First-principles data

N substituting for C (site 3 of 5) in Ti2Si3C5 in R3m (6.67% N) was studied in SCAN, where its total spin moment m$_{s}$ of the cell equals 1 μ_B and its largest local magnetic moment (spin contribution) equals 0.153 μ_B.

The (11$\bar{2}$0) surface plane of wurtzite ZnS in P6$_{3}$mc (5.8 Å film) was studied in DFT-PBE, where its valence band maximum below the vacuum level equals 6.25 eV. When ZnS (phase not stated) is measured, the ionisation energy is 7.5 eV (photothreshold).

Within PET-MAD-S 1.6 (machine-learned potential), ordered CuInS$_{0.5}$Te$_{0.5}$Se in C2 is found to have a Hill shear modulus of 20.86 GPa, a modulus of elasticity (Hill average) of 55.80 GPa, an ω$_{max}$(Γ) of the simulation cell of 287.1 cm-1 and a ΔE$_{mix}$ vs. C2 Cu$_{2}$In$_{2}$SSe$_{3}$ and C2 Cu$_{2}$In$_{2}$STe$_{3}$ of 4.764 meV per atom.

Within rev-vdW-DF2, the (010) surface plane of LaBa$_{2}$SbO$_{6}$ in C2/m (12.1 Å film) (remark: doubtful: it includes the strain energy of another functional's geometry) is found to have a surface energy per unit area of 1.43 J/m².

Within DFT-PBE, Sc$_{3}$HfN$_{4}$ in Pm$\bar{3}$m is found to have an atomic volume of 11.5 Å³/atom.

Within rev-vdW-DF2, Pt3TeSe5 in P31m is found to have a density of states within about 0.4 eV of the Fermi energy of 0.309 states/eV per atom.

The (110) surface plane of zinc-blende SiC (9.3 Å film, hydrogen-capped) was studied in PBE0@PBE, where its calculated direct gap E$_{g}$,dir equals 3.614 eV. In the lab, bulk SiC (3C, F-43m) shows a smallest direct gap of 5.8 eV (X5v-X1c critical point transition, assigned with band calculation, reflectivity).

Na4CrSO8 in Amm2 was studied in DFT-r2SCAN (remark: doubtful), where its m$_{e}$* equals 4.31 m_0.

TaTiC in Imma was studied in PBE+SOC, where its density of states within about 0.4 eV of the Fermi energy equals 0.620 states/eV per atom.

The (110) surface plane of ReMoS$_{2}$Te$_{2}$ in Imm2 (5.0 Å film) was studied in DFT-PBEsol, where its mean NN distance equals 2.450 Å, its geometric slab thickness excluding atomic radii equals 3.729 Å and its minimum nearest-neighbour distance equals 2.298 Å.

The (010) surface plane of ordered Hf$_{0.5}$ZrTi$_{0.5}$N in Amm2 (11.4 Å film) was studied in optB88-vdW (remark: doubtful: it includes the strain energy of another functional's geometry), where its surface energy per unit area equals 2.50 J/m².

The (11$\bar{2}$0) surface plane of Al$_{4}$P$_{2}$S$_{3}$ in P$\bar{6}$m2 (11.3 Å film) was studied in DFT-PBE, where its surface energy per unit area equals 0.55 J/m².